At the HSE06 hybrid DFT level, a vacant As site near the interface of Al2O3 with As-terminated In0.5Ga0.5As(001) (3.8 Å into the In0.5Ga0.5As from interface 1, the upper As-terminated (001) face of In0.5Ga0.5As against Al2O3, at a site bonded to 2 Ga + 2 In) (remark: one site in one model; a metastable level; the defect moves or rebonds away from this site; includes a wider rearrangement of the stack; not converged with the cell's size; this method missed its lab check; includes rebonding) shows a vertical level above valence band of In0.5Ga0.5As (charge -2 to -3) of 0.87 eV, a relaxation energy after the vertical transition (charge -2 to -3) of 0.56 eV, a vertical level above valence band of In0.5Ga0.5As (charge -3 to -2) of 0.07 eV, a relaxation energy after the vertical transition (charge -3 to -2) of 0.24 eV and a mass-weighted displacement ΔQ between the charge states (-2/-3) of 37.3 amu^½ Å.